GGA-PBEsol gives randomly placed Ag atoms on Ti sites in TiSi2 (Fddd) (6.2 per 100 lattice sites, or 19% of the Ti sites) a smallest nearest-neighbour separation between silver atoms of 3.00 angstrom, a shortest Ag–Ti distance of 3.02 angstrom, a shortest Ag–Si distance of 2.50 angstrom, a smallest nearest-neighbour separation between titanium atoms of 3.12 angstrom, a shortest Ti–Si distance of 2.45 angstrom and a smallest nearest-neighbour separation between silicon atoms of 2.40 angstrom.